Computed values

We ran AM05 on HfZrN2 (P3m1) and found that its energy relative to the P-6m2 order with 17% unlike pairs is -0.800 meV/atom.